TlDyTe2 (R-3m): theory against experiment

Density: expt.: 7.39 g/cm³ (α-NaFeO2 type, X-ray density) | calculated: r²SCAN+rVV10 7.62 g/cm³; r²SCAN 7.43 g/cm³